DFT results

At the r2SCAN meta-GGA level, Ba2Fe4OS5 (No. 26) shows a lead of parallel spins over the best other order of -182 meV per magnetic atom.